First-principles data

Formula & Space group & System & Method & Remark & Result \\
\hline
initially bare amorphous InGaZnO$_4$, then with 7.7 HF per nm² added & - & recoil ejection of InF from the surface, InF kicked collectively along the outward normal, 3 In–O + 2 In–F bonds to the surface, In depth 1.80 Å below the top atom, cell area 1.16 nm², 0 K & RPBE on r2SCAN geometries & not checked against measurements; a learned potential made the glass & frozen-geometry removal energy E$_{rem}$ of neutral InF 7.12 eV \\
Mg-doped layered hexagonal BeO (41.7% of cation sites, layers held flat) & - & 0 GPa, Be$_{28}$Mg$_{20}$O$_{48}$ quasirandom supercell, single configuration & r2SCAN & not checked against measurements & energy difference from the wurtzite phase, E − E$_{wurtzite}$ 163.5 meV per formula unit \\
Ru(PhEt)(chd) adsorbed on Ru(10-15) precovered with 5.9 NH per nm² & - & 1.69 nm² cell, PhEt: ethylbenzene, chd: 1,3-cyclohexadiene & r2SCAN+rVV10//rev-vdW-DF2 & the same calculation in rev-vdW-DF2 missed its lab check on clean surfaces; a bond is so stretched that an adsorbate may be little more than its pieces; the layer rearranges into a higher form than its reference, and a lower one may exist; an adsorbate's ring lies on the surface, and has nearly left its metal; it may split as it lands; an adsorbed state may be short-lived; the search may have missed a lower arrangement of the layer & adsorption energy difference from the bare surface (positive if weaker) 2.81 eV \\
tetragonal GeO$_2$ & - & vacant Ge site (Va$_\text{Ge}$), total magnetization (μB): 2 for q = -2, 1 for q = -3 & DD-r2SCAN & - & configuration coordinate displacement ΔQ for the -2/-3 transition 2.34 amu^½ Å; max. atomic displacement, -2/-3 0.17 Å \\
zinc-blende GaAs & F-43m & Ga on As's site next to Te on As's site, charge -1, atom: Te with 4 Ga at 2.64 to 2.74 Å, part of the defect & HSE06 ΔSCF on r2SCAN geometries & such values missed their lab check, which had only other elements; one k-point can split like atoms by about 0.3 eV & ΔE$_B$(Te 3d) relative to Te_As (q = +1) -0.58 eV \\
a-GaZnO (Ga:Zn = 1:5) & - & O atom (neighbours Ga at 1.89 Å (which has 4 O), Zn at 1.91 Å (4 O), Zn at 1.98 Å (4 O), Zn at 2.08 Å (4 O)), defect-free quenched configuration #2, spectral broadening 1 eV, measured ZnO peak used as the energy calibration standard & r2SCAN with half a core hole & not checked against measurements; a learned potential made the glass & cross section at the 1st of 2 maxima in the O K-edge NEXAFS spectrum 1.45 Mb; cross section at the 2nd of 2 maxima in the O K-edge NEXAFS 0.60 Mb \\
gas-phase ligand exchange Ta((CH3)3CN)(N(CH3)2)3 + SiH2Cl2 → TaH((CH3)3CN)(N(CH3)2)2 + SiHCl2N(CH3)2 & - & - & PBE0-D3(BJ)//ωB97X-D3(BJ) & not checked against measurements & enthalpy of reaction at 298 K 14.9 kJ/mol \\
amorphous SiO$_2$ surface with an F coverage of 4.1 nm⁻² & - & etch step (*O)2SiF2 + F(g) → (*O)SiF3 + *O• (F• breaking the Si-O back bond, from the Si side), site with one Si atom initially bonded to two F (1.56, 1.58 Å) and two O (1.60, 1.61 Å), 1.45 nm² surface cell & transition-state theory on HSE06-D3(BJ)//r2SCAN+rVV10 with a ωB97M-V cluster correction & r2SCAN+rVV10 missed its lab check on barriers; one patch of a glass that a learned potential made; one site of one small amorphous model; semilocal DFT tends to lower or remove radicals' barriers; the surface is metastable, as it has a lower form & log10 of the reaction rate per free site (s⁻¹) from the gas at 1 Torr and 25 °C 1.9; log10 of the reaction rate per free site (s⁻¹) from the gas at 1 Torr and 250 °C 2.8; log10 of the reaction rate per free site (s⁻¹) from the gas at 1 Torr and 600 °C 3.3; log10 of the unimolecular rate constant in s⁻¹ at 25 °C, adsorbed state to transition state 8.4 \\
a-InZnO (In:Zn = 1:3) & - & O atom (bonded to 1 In and 3 Zn; 3.39 Å from the defect) at interstitial H (charge -1; as a hydroxyl; nearest metals Zn at 2.4 Å, Zn at 2.4 Å, Zn at 2.7 Å, Zn at 2.8 Å and Zn at 2.9 Å) & HSE06 on r2SCAN geometries & such values missed their lab check; a learned potential made the glass; it may ionize in a larger cell; metals trap two of the electrons, and in HSE06 such forms are almost never as stable as charge +1; includes a lasting rearrangement of the glass & ¹⁷O NMR quadrupolar coupling parameter C_Q -2.26 MHz \\
amorphous silicon oxycarbide with 9% C and no H (modelled as Si42C10O64) & - & reaction Si-O + CH3OH → Si-OCH3 + H-O of one molecule with one Si-O bond, at one 1.67 Å bond picked for a low transition state, with the attacked Si bonded to 4 O, and the leaving O to 2 Si at an angle of 158° to the bond, before the molecule comes & r2SCAN+rVV10 & the glass is a bond-switching model & Bader charge on the attacked Si atom 3.26 e; Bader charge on the leaving O atom -1.63 e \\
gaseous SFBr & - & name: bromofluorosulfur & binary-encounter-Bethe (BEB) theory on G0W0 levels//ωB97X-D3(BJ) & not checked against measurements & total EI cross section (70 eV) 8.48 Å²; total EI cross section (100 eV) 8.24 Å²; total EI cross section (200 eV) 6.55 Å²; total EI cross section (500 eV) 3.86 Å²; total EI cross section (1000 eV) 2.34 Å² \\
adsorbate-free Al (111) facet & - & C atom (in C5H5Co; bonded to H, 2 C and Co; one of 5 alike) of the adsorbed product of the step CoCp2 → Co(C5H5)* + C5H5*, adsorbate coverage of 0.91 per nm² & r2SCAN ΔSCF on r2SCAN+rVV10 geometries & its lab check passed, but had no case like this; the product may have lower forms & C 1s core-level binding energy relative to E$_F$ (calibrated against one experimental peak) 284.72 eV \\
hexagonal MoP & P$\bar{6}$m2 & Bi at the P position (Bi$_\text{P}$), element-rich limits at μ$_i$ = μ$_i$(pure element) or where a vacancy formation energy reaches zero, other compounds neglected & RPBE on r2SCAN geometries & not checked against measurements & defect formation energy of dissolved Bi, Mo-rich chemical potentials, bulk Bi reference 3.29 eV; defect formation energy of dissolved Bi, P-rich chemical potentials, bulk Bi reference 4.55 eV \\
the gas-phase ligand exchange Ti(N(CH3)2)2Cl2 + BH3 → TiH(N(CH3)2)2Cl + BH2Cl & - & - & r2SCAN-D4//ωB97X-D3(BJ) & not checked against measurements & enthalpy of reaction at 298 K 98.8 kJ/mol \\
θ-Al$_2$O$_3$ & - & vacant Al site adjacent to N at the O position (Va$_\text{Al}$–N$_\text{O}$), charge +4, at a 3-fold site of O, Cs symmetry, local vibrational mode: the highest of 3 & RPBE at r2SCAN's lattice & its lab check passed, but had no case like this; the structure may be metastable in r2SCAN & harmonic mode frequency ω (100-site supercell, Brillouin zone sampled at one point) 1371 cm-1 \\
Ir(acac)(CO)$_2$ on the Ir(111) surface with a preadsorbed O coverage of 7.4 nm⁻² & - & 1.61 nm² cell, acac: acetylacetonate & RPBE//rev-vdW-DF2 & the same calculation in rev-vdW-DF2 missed its lab check on clean surfaces & adsorption energy ΔE$_{ads}$ (exothermic negative) 0.41 eV; adsorption energy difference from the bare surface (positive if weaker) 1.38 eV \\
antiparallel-stacked SnS$_2$ bilayer (interlayer sliding, AbC AcB → AbC BaC) & - & at 1 GPa vertical pressure, sites listed from the bottom up, capitals for anions & rev-vdW-DF2 & not checked against measurements; this method probably binds layers somewhat too strongly & E$_{barrier}$ for interlayer sliding 29.56 meV per unit cell; barrier height per unit area along the sliding path 2.526 meV/Å² \\
the reactant complex of the gas-phase ligand exchange Hf(N(CH3)2)3Cp + AlH3 → HfH(N(CH3)2)3 + AlH2Cp & - & singlet & PW6B95-D3(BJ)//ωB97X-D3(BJ) & not checked against measurements & H − H(separated reactants) at 298 K -170.1 kJ/mol \\
single Au atom adsorbed on the Mo(110) surface at a biaxial tensile strain of 1.5% & - & - & r2SCAN+rVV10 & - & shortest distance to an Mo atom at the most stable adsorption site 2.68 Å; adatom height at the lowest-energy site, relative to the outermost atom of the clean surface 2.06 Å; q$_{Bader}$ at the most stable adsorption site -0.59 e; adatom spin moment magnitude (Hirshfeld) at the preferred adsorption site 0.00 μ_B \\
Ag diffusion along the coincidence interface of Cu(111) with Ta-terminated trigonal Ta2N(0001) & - & domain-matched at 13:9 surface unit cells, 13.9° twist, Ta$_2$N carrying strains of -1.2% and -1.2% & PBEsol & the same calculation in r2SCAN missed its lab check; an idealized interface & energy of substitutional Ag above the most favourable Ag configuration there 0.00 eV; energy of the Ag_Cu–v_Cu pair above the most favourable Ag configuration there 0.30 eV \\
amorphous In-Ga-Zn-O (In:Ga:Zn = 1:4:1) & - & O atom (neighbours Ga at 1.85 Å (which has 4 O), In at 2.06 Å (4 O), Zn at 2.06 Å (4 O); 3.37 Å from the defect) at an O vacancy (charge +2; the missing O was bonded to 1 In, 1 Ga and 1 Zn; nearest metals Ga at 2.0 Å, Zn at 2.3 Å, In at 2.8 Å, Ga at 3.1 Å and Zn at 3.1 Å) & LAK on r2SCAN geometries & such values missed their lab check; a learned potential made the glass; includes a lasting rearrangement of the glass & ¹⁷O NMR quadrupolar coupling parameter C_Q 5.44 MHz; η$_Q$ 0.31 \\
bare Ge(100)-p(2×2), buckled-dimer reconstruction & - & reaction MgCp2 → Mg(C5H5)* + C5H5* (dissociative adsorption), surface cell area 1.28 nm² & r2SCAN+rVV10 & not checked against measurements & binding energy before reaction (negative if bound) -0.96 eV; reaction energy relative to the separated reactants -0.91 eV; reaction energy for the lowest-energy site found, from separated reactants to product -1.39 eV \\
bare m-HfO$_2$($\bar{1}$11) surface & - & surface Hf atom (bonded to 6 O, and to Cl of the adsorbate; 0.8 Å below the adsorbate-free surface's top heavy atom; one of 4 alike) beside reacted NbCl5 (split into Cl4Nb (on Hf and O) and Cl (on Hf)), adsorbate coverage of 0.76 per nm² & PBEsol ΔSCF on r2SCAN+rVV10 geometries & its lab check passed, but had no case like this; its calibration, in a metal, may not carry over; other products may be lower; less sure for a transition metal in a compound & Hf 4f7/2 binding energy (referenced to the vacuum level of the adsorbate-free surface, calibrated to one measured line) 21.27 eV \\
the gas-phase abstraction Pt(CH3)2(cod) + O → Pt(cyclo[CH2CH2CHCHCH2CHCHCH])(CH3)2 + OH & - & cod: 1,5-cyclooctadiene & ωB97M-V//ωB97X-D3(BJ) & this method missed its lab check on activation energies & activation enthalpy ΔH‡ at 298 K for the triplet pathway from isolated reactants -29.5 kJ/mol \\
bilayer of WSiGeN4 (N-Ge-N-W-N-Si-N from the bottom) on WSi2N4 sliding from AbBcBbA BaAcAaB to AbBcBbA CbBaBbC stacking & - & site letters run upward, cations lowercase and anions uppercase, layers constrained to equal in-plane lattice constants & LDA & not checked against measurements & lattice parameter a 2.908 Å; change in the electrostatic potential offset (upper vacuum plateau minus lower) -101.4 mV; magnitude of ΔP_2D/2 on switching (out-of-plane dipole per unit area) 0.449 pC/m; sliding barrier (out of AbBcBbA BaAcAaB stacking) 40.03 meV per unit cell; sliding barrier per area (out of AbBcBbA BaAcAaB stacking) 5.467 meV/Å²; sliding barrier (out of AbBcBbA CbBaBbC stacking) 0.34 meV per unit cell \\
Si(SiH$_3$)$_3$-H + HO$_2$⁻ reaction (aqueous Si-H oxidation, cluster model of Si) & - & 6 additional explicit water molecules, 1 M etchant, single-step oxidation & ωB97M-V/C-PCM//B3LYP-D4 & this method missed its lab check; probably too high, as this functional overestimates saddles with a long O-O bond & ΔG‡ relative to separated reactants (Si-O and H-O forming, Si-H and O-O breaking, 25 °C) 97.1 kJ/mol \\
amorphous In-Ga-Zn-O (In:Ga:Zn = 2:1:3) & - & O atom (bonded to 2 In and 1 Ga; to 3 In and 1 Ga without the defect; 3.59 Å from the defect) at an O vacancy holding two H (charge +2; as one H on metal and a hydroxyl; the missing O was bonded to 1 Ga and 3 Zn; nearest metals Zn at 1.9 Å, Zn at 2.0 Å, Zn at 2.3 Å, Ga at 3.1 Å and Zn at 3.4 Å) & r2SCAN & such values missed their lab check; a learned potential made the glass; the sign means little, as η is near 1 & ¹⁷O NMR quadrupolar coupling parameter C_Q 4.56 MHz; η$_Q$ 0.93 \\
amorphous In-Ga-Zn-O (In:Ga:Zn = 2:3:1) & - & O atom (bonded to 2 In and 1 Ga; 2.01 Å from the defect) at interstitial H (charge +1; as a hydroxyl; nearest metals Ga at 2.3 Å, Ga at 2.6 Å, In at 2.6 Å, In at 3.0 Å and Ga at 3.0 Å) & HSE06 on r2SCAN geometries & such values missed their lab check; a learned potential made the glass & ¹⁷O NMR quadrupolar coupling parameter C_Q 5.50 MHz \\
a-InGaO (In:Ga = 1:2) & - & O atom (bonded to 1 In and 2 Ga; 3.12 Å from the defect) at an O vacancy holding two H (charge +2; as one H on metal and a hydroxyl; the missing O was bonded to 2 In and 1 Ga; nearest metals Ga at 1.9 Å, In at 2.7 Å, Ga at 3.0 Å, Ga at 3.2 Å and In at 3.4 Å) & r2SCAN & such values missed their lab check; a learned potential made the glass & ¹⁷O NMR quadrupolar coupling parameter C_Q 4.15 MHz; η$_Q$ 0.77 \\
4H-SiC & - & Ti at the Si position adjacent to S at the C position (Ti$_\text{Si}$–S$_\text{C}$), energetically preferred configuration in each charge state & HSE06 & not checked against measurements & change in defect formation energy at -1.5% volumetric strain under hydrostatic deformation, charge state +1, Fermi level at the VBM 320 meV; change in defect formation energy at +1.5% volumetric strain under hydrostatic deformation, charge state +1, Fermi level at the VBM -313 meV; E$_{form}$(ε$_{biax}$ = -2%) − E$_{form}$(ε$_{biax}$ = 0), (001) plane, q = +1, E$_F$ = E$_V$ 1114 meV; E$_{form}$(ε$_{biax}$ = +2%) − E$_{form}$(ε$_{biax}$ = 0), (001) plane, q = +1, E$_F$ = E$_V$ -905 meV; ΔE$_{form}$ (-1% strain, uniaxial stress ∥ [100], q = +1, E$_F$ at VBM, most stable orientation) 253 meV; ΔE$_{form}$ (+1% strain, uniaxial stress ∥ [100], q = +1, E$_F$ at VBM, most stable orientation) -179 meV \\
wurtzite GaN & - & Li at the Ga position adjacent to In at the Ga position (Li$_\text{Ga}$–In$_\text{Ga}$), charge -2, Cs symmetry, local vibrational mode: the highest of 9, mostly of atoms other than the defect's Li & RPBE at r2SCAN's lattice & may lie within the host's longitudinal optical band & harmonic frequency ω 749 cm-1 \\
an NbOI2-type monolayer of NbOBr2 & - & at +2% strain along the halogen-bridged axis with the other axis held, relaxed from a polar start & PBEsol with spin-orbit coupling & not checked against measurements & valence band maximum relative to the vacuum above (at X) -5.588 eV; energy of the conduction band bottom at Y with the top-side vacuum level set to zero -4.863 eV \\